Computed values

HSE06-D3(BJ)//r2SCAN+rVV10 gives the reaction AlCH3(g) + H* → AlH(CH3)* (insertion in a surface bond) at a surface N atom on GaN(000-1):H (three-quarters of the surface atoms H-terminated, A = 1.05 nm² per cell) (remark: not checked against measurements) an adsorption energy before reaction (negative if bound) of -1.85 eV and an overall reaction energy, from the separated reactants to the product of -2.98 eV.
r2SCAN+rVV10 gives the etch step (*O)2SiF2 + Cl2(g) → (*O)SiClF2 + *OCl (Cl2 breaking the Si-O back bond) on low quartz SiO2(0001) with 9.7 F per square nanometre (cell area 1.44 nm²) (remark: not checked against measurements) an adsorption energy before reaction (negative if bound) of -0.22 eV, a reaction energy ΔEr from the isolated reactants to the product of 1.80 eV and a lowest reaction energy found among the sites, separated reactants to product of 1.72 eV.
RPBE//r2SCAN+rVV10 predicts that the reaction H2O → OH* + H* (dissociative adsorption) on clean Re(0001) (surface supercell of 1.05 nm²) (remark: not checked against measurements) has an adsorption energy before reaction (negative if bound) of -0.17 eV and an overall reaction energy, from the separated reactants to the product of -0.73 eV.
r2SCAN+rVV10 gives the reaction O-InMe2* + H2O2 → O-InMe(OMe)* + H2O (oxidant's insertion; following O-H* + InMe3 → O-InMe2* + CH4; the grafted In is bonded to one O and one OH of the surface) on hydroxylated bixbyite In2O3(111) with 3.4 bridging OH/nm² (surface supercell of 1.78 nm²) (remark: not checked against measurements) an adsorption energy before reaction (negative if bound) of -1.50 eV and an energy of the separated products relative to the separated reactants, at the best site found of -3.32 eV.
rev-vdW-DF2//r2SCAN+rVV10 gives the etch step (*Si)2(*SiF)SiF + HF(g) → (*Si)2SiF2 + *SiHF (HF breaking the Si-Si dimer bond; biaxially strained by +2%) on fluorine-passivated Si(100)-2×1 surface with one fluorine atom on each dimer atom (in-plane cell area of 1.23 nm²) (remark: not checked against measurements) a reactant adsorption energy (negative if bound) of -0.37 eV.
RPBE//r2SCAN+rVV10 predicts that the reaction CCl4(g) → CCl3* + Cl* (dissociative adsorption; CCl3 goes to the As atom and Cl to the Ga atom) at two bonded surface atoms (bare Ga and bare As) on clean (111)A surface of GaAs with 2×2 reconstruction (surface supercell of 1.66 nm²) (remark: not checked against measurements) has an adsorption energy before reaction (negative if bound) of 0.24 eV and an overall reaction energy, from the separated reactants to the product of 0.30 eV.
HSE06-D3(BJ)//r2SCAN+rVV10 predicts that the reaction Zn(CH3)2(g) → ZnCH3* + CH3* (dissociative adsorption) at two atoms of one trimer (bare As and bare As) on clean InAs(111)B-2×2 (1.92 nm² cell) (remark: not checked against measurements) has an adsorption energy before reaction (negative if bound) of -0.66 eV.
r2SCAN+rVV10 gives the etch step *TiCl + HF(g) → *TiCl-F + H (on 1 O) (HF splitting its H-F bond) on (110)-oriented rutile TiO2 whose chlorinated surface holds 2.6 terminal and 2.6 bridging Cl ligands per square nanometre (cell area 1.15 nm²) (remark: not checked against measurements; includes the strain of a crowded layer; sensitive to the slab's thickness) an adsorption energy before reaction (negative if bound) of -0.99 eV.
r2SCAN+rVV10 predicts that the reaction SiH2Br2(g) → SiH2Br* + Br* (dissociative adsorption; the two halves go to facing atoms of two dimer rows) at whichever two nearby dimer atoms give the lowest path (bare Ge and bare Ge) on clean Ge(001)-2×1 (2.56 nm² cell) (remark: not checked against measurements) has an adsorption energy before reaction (negative if bound) of -0.55 eV, an overall reaction energy, from the separated reactants to the product of -1.54 eV and an energy of the product at the best site found, relative to the separated reactants of -1.65 eV.
HSE06-D3(BJ)//r2SCAN+rVV10 gives the etch step (*Si)2(*SiCl)GeCl + HCl(g) → (*Si)(*SiCl)GeCl2 + *SiH (HCl breaking the Ge-Si back bond) on Cl-covered Si0.5Ge0.5(100) surface (2×1, 1 Cl on each dimer atom) (1.22 nm² slab cell, reaction at the Ge with starting bonds of 2.16 Å to Cl and 2.40, 2.41 and 2.46 Å to Si, of which the 2.41 Å one is cleaved) (remark: not checked against measurements; one random arrangement of the alloy) a reactant adsorption energy (negative if bound) of -0.17 eV and an energy of the product state with respect to the non-interacting reactants of 0.37 eV.
ωB97M-V//r2SCAN+rVV10 gives the ligand transfer F* + Hhfac → hfac* + HF, which hands hfac to the added Zn atom (originally bonded to 5 F) on ZnF2(110) with an extra ZnF2 formula unit (cell area 1.65 nm²) (remark: not checked against measurements) an adsorption energy before reaction (negative if bound) of -1.42 eV, a net reaction energy including product desorption, relative to the separated reactants of -0.93 eV, a final-state energy before desorption, relative to the separated reactants of -1.25 eV and an E_des(product) of 0.31 eV.
ωB97M-V//r2SCAN+rVV10 predicts that the reaction NH3(g) + C2H5* → NH2* + C2H6(g) (exchange with a surface group; the molecule's H atom bonds to the surface group's C atom, and the rest of the molecule stays on the surface) at a surface Al atom on H-terminated AlN(0001) apart from the reaction site (3/4 ML H, with an H-terminated Al neighbour, 1.00 nm² supercell) (remark: not checked against measurements) has an adsorption energy before reaction (negative if bound) of -2.55 eV, an overall reaction energy, from separated reactants to separated products of -1.32 eV, a product-complex energy relative to the separated reactants (products adsorbed, not yet desorbed) of -2.04 eV and an energy required to desorb the gaseous product of 0.71 eV.
r2SCAN+rVV10 predicts that the reaction O-InCl2* + H2O → O-InCl(OH)* + HCl (co-reactant's ligand exchange; following O-H* + InCl3 → O-InCl2* + HCl; the grafted In is bonded to one O and one OH of the surface) on hydroxylated wurtzite ZnO(0001), with 5.6 bridging OH per nm² (1.08 nm² cell) (remark: not checked against measurements; the polar slab has an unscreened field) has an adsorption energy before reaction (negative if bound) of -1.31 eV, an overall reaction energy, from separated reactants to separated products of 0.77 eV and an energy of the separated products relative to the separated reactants, at the best site found of 0.71 eV.
r2SCAN+rVV10 predicts that the reaction O-H* + Ga(NMe2)3 → O-Ga(NMe2)2* + HNMe2 (first ligand exchange) on hydroxylated Al2O3(0001) of the α phase, with 15.3 bridging OH groups per nm² (simulation cell of area 1.37 nm²) (remark: not checked against measurements) has a reactant adsorption energy (negative if bound) of -1.72 eV and an E(separated products) − E(separated reactants) at the best site found of -1.41 eV.
rev-vdW-DF2//r2SCAN+rVV10 predicts that the reaction Si-N-H* + WF6 → Si-N-WF5* + HF (next cycle's ligand exchange; following N-H* + SiCl4 → N-SiCl3* + HCl and then N-SiCl3* + NH3 → N-SiCl2(NH2)* + HCl and then N-SiCl2(NH2)* + NH3 → N-SiCl(NH2)2* + HCl and then N-SiCl(NH2)2* + NH3 → N-Si(NH2)3* + HCl; the grafted Si is bonded to one NH of the surface) on β-Si3N4(0001) (NH2: 6.0/nm², NH: 6.0/nm²) (simulation cell of area 1.50 nm²) (remark: not checked against measurements) has a reactant adsorption energy (negative if bound) of -0.89 eV, an energy of the separated products relative to the separated reactants of 0.11 eV, a reaction energy ΔE from non-interacting reactants to adsorbed products, desorption not included of -0.38 eV and a ΔE_des (gaseous product) of 0.49 eV.
r2SCAN+rVV10 predicts that the etch step SOCl2(g) → Cl (on 1 Ga) + SOCl (on 1 P) (SOCl2 breaking its S-Cl bond) on bare GaP(110) (1.25 nm² cell) (remark: not checked against measurements) has an adsorption energy before reaction (negative if bound) of -0.81 eV and a reaction energy ΔEr from the isolated reactants to the product of -1.79 eV.
rev-vdW-DF2//r2SCAN+rVV10 predicts that the etch step HF(g) → F (on 1 Y) + H (on 1 O) (HF splitting its H-F bond, starting over Y and O) on surface-fluorinated bixbyite Y2O3(111) (F coverage: 9.3 atoms/nm²) (cell area 1.94 nm²) (remark: not checked against measurements; the surface has many forms, and lower ones may exist) has an adsorption energy before reaction (negative if bound) of -0.65 eV and a reaction energy ΔEr from the isolated reactants to the product of -1.41 eV.
HSE06-D3(BJ)//r2SCAN+rVV10 predicts that the ligand transfer F* + CCl4 → Cl* + CFCl3, which hands Cl to the added Al atom (originally bonded to 5 F) on α-AlF3(01-12) plus one AlF3 unit (cell area 1.92 nm²) (remark: not checked against measurements) has an adsorption energy before reaction (negative if bound) of -0.61 eV, a net reaction energy including product desorption, relative to the separated reactants of 0.04 eV and a final-state energy before desorption, relative to the separated reactants of 0.76 eV.
rev-vdW-DF2//r2SCAN+rVV10 predicts that the reaction Ta(NMe2)5 → Ta(NMe2)4* + NMe2* (dissociative adsorption) on clean Rh(111) (surface supercell of 0.99 nm²) (remark: not checked against measurements; its electronic state is in doubt; r2SCAN+rVV10's magnetism here may be an artefact) has an adsorption energy before reaction (negative if bound) of -1.67 eV, an overall reaction energy, from the separated reactants to the product of -1.62 eV and an energy of the product at the best site found, relative to the separated reactants of -2.69 eV.
rev-vdW-DF2//r2SCAN+rVV10 gives the reaction O-In(NMe2)2* + H2O → O-In(NMe2)(OH)* + HNMe2 (co-reactant's ligand exchange; following O-H* + In(NMe2)3 → O-In(NMe2)2* + HNMe2; the grafted In is bonded to one O and two OH of the surface) on β-Ga2O3(010), hydroxylated, terminal OH 5.8 nm⁻², bridging OH 5.8 nm⁻² (surface supercell of 1.37 nm²) (remark: not checked against measurements) an adsorption energy before reaction (negative if bound) of -0.71 eV, an energy of the separated products relative to the separated reactants, at the best site found of -0.66 eV and a product-complex energy relative to the separated reactants (products adsorbed, not yet desorbed) of -1.07 eV.
r2SCAN+rVV10 predicts that the etch step *In + *PH2 + HF(g) → *In-F + PH3(g) (HF turning PH2 into PH3; once the site has reacted with 2 HF) on bare InP(110) (1.47 nm² cell) (remark: not checked against measurements) has a reactant adsorption energy (negative if bound) of -0.67 eV, an energy of the separated products relative to the separated reactants of 0.42 eV and an adsorbed product complex energy with respect to the isolated reactants of -0.81 eV.
r2SCAN+rVV10 predicts that the reaction N2H4 → NHNH2* + H* (dissociative adsorption) on clean Al(111) (surface supercell of 1.10 nm²) (remark: not checked against measurements) has an adsorption energy before reaction (negative if bound) of -0.92 eV and an overall reaction energy, from the separated reactants to the product of -1.24 eV.
r2SCAN+rVV10 gives the reaction Ga(CH3)3(g) → Ga(CH3)2* + CH3* (dissociative adsorption; Ga(CH3)2 goes to the P atom and CH3 to the Ga atom) at two bonded surface atoms (bare Ga and bare P) on clean (110) surface of In0.5Ga0.5P (surface supercell of 1.36 nm²) (remark: not checked against measurements; one random arrangement of the alloy) an adsorption energy before reaction (negative if bound) of -1.21 eV.
rev-vdW-DF2//r2SCAN+rVV10 gives the reaction OH* + EtOH → OEt* + H2O (surface group's replacement) on hydroxylated monoclinic HfO2(-111), with 2.3 terminal OH and 2.3 bridging OH per nm² (simulation cell of area 1.31 nm²) (remark: not checked against measurements) a reactant adsorption energy (negative if bound) of -1.35 eV, an energy of the separated products relative to the separated reactants of -0.05 eV, an E(separated products) − E(separated reactants) at the best site found of -0.16 eV, a reaction energy ΔE from non-interacting reactants to adsorbed products, desorption not included of -1.06 eV and a ΔE_des (gaseous product) of 1.00 eV.
HSE06-D3(BJ)//r2SCAN+rVV10 predicts that the etch step HF(g) → F (on 1 Ga) + H (on 1 Sb) (HF splitting its H-F bond, starting over Ga and Sb) on unpassivated GaSb(110) surface (in-plane cell area of 1.58 nm²) (remark: not checked against measurements) has a reactant adsorption energy (negative if bound) of -0.40 eV and an energy of the product state with respect to the non-interacting reactants of -0.33 eV.
RPBE//r2SCAN+rVV10 gives the reaction N-H* + SiH2(NEt2)2 → N-SiH2(NEt2)* + HNEt2 (first ligand exchange) on TiN(111) capped by a complete NH layer occupying the next N layer's sites (surface supercell of 0.93 nm²) (remark: not checked against measurements) an adsorption energy before reaction (negative if bound) of 0.55 eV, an overall reaction energy, from separated reactants to separated products of 1.01 eV and an energy of the separated products relative to the separated reactants, at the best site found of -0.03 eV.
r2SCAN+rVV10 gives the ligand transfer F* + AlH(CH3)2 → H* + AlF(CH3)2, which hands H to a top La atom (originally bonded to 9 F) on LaF3(0001) surface (cell area 1.33 nm²) (remark: not checked against measurements) an adsorption energy before reaction (negative if bound) of -1.81 eV.